Calculated properties

A substitutional S impurity complexed with a substitutional Ge impurity in diamond (C) (charge -1, spin 1/2, about Cs symmetry, nucleus: C with 3 C at 1.50 Å and 1 S at 1.97 Å, with the most spin) was studied in HSE, where its ¹³C isotropic hyperfine parameter a_iso equals 205 MHz, its ¹³C anisotropic hyperfine parameter b (A∥ = a + 2b) equals 37.9 MHz, its Voronoi atomic spin population ρ equals 0.327 electrons, its local s-channel spin population (PAW-sphere projection) equals 0.033 electrons and its integrated p spin density inside the atomic PAW sphere equals 0.207 electrons.
Within PBEsol on HSE06 geometries, a substitutional Sc impurity at the Si site complexed with a substitutional F impurity at the C site in 4H-SiC (4H polytype, charge +1, spin 1/2, on the hexagonal site of C and the quasi-cubic site of Si, about Cs symmetry, nucleus: C with 4 Si at 1.86 to 1.90 Å, 1.86 Å from the atom with the most spin, mean of 2 alike) is found to have a ¹³C isotropic hyperfine parameter a_iso of 3.25 MHz, a ¹³C anisotropic hyperfine parameter b (A∥ = a + 2b) of 3.73 MHz and a Voronoi atomic spin population ρ of 0.037 electrons.